Computed values

Crystal	System	Method	Remark	Electric quadrupole coupling constant C_Q of the O-17 nucleus [MHz]
amorphous InGaZnO4	O atom (bonded to 2 Ga and 1 Zn; 3.14 Å from the defect) at interstitial H (charge -1; as a hydroxyl; nearest metals Zn at 2.3 Å, In at 2.4 Å, Zn at 2.4 Å, Zn at 2.5 Å and Zn at 2.8 Å)	HSE06 on r2SCAN geometries	such values missed their lab check; a learned potential made the glass; it may ionize in a larger cell; metals trap two of the electrons, and in HSE06 such forms are almost never as stable as charge +1; includes a lasting rearrangement of the glass	4.38